Calculated properties

n = 2 Ruddlesden–Popper Sr3Ti2O7(110) surface, outermost layer a half-occupied layer of O, subsurface Sr3Ti2O3, from the bulk band edges
functional: HSE06
electron affinity (EA): 3.30 eV

RbMnO2 (space group P-1), (010) surface, ending in Rb over Rb and 3 O, from the bulk band edges
functional: r2SCAN+U
electron affinity (EA): 0.21 eV